(110)-oriented HfTi3N4 surface [No. 123], 4.3 Å slab by GGA-PBE → WF 2.8 eV